[ωB97X-D3(BJ)] gaseous CH2FCN, name: fluoroacetonitrile: F Hirshfeld charge = -0.09 e, q_Hirshfeld(CH2 group) = 0.23 e, Hirshfeld net atomic charge of the C with no bonded H neighbors = 0.07 e, N Hirshfeld charge = -0.21 e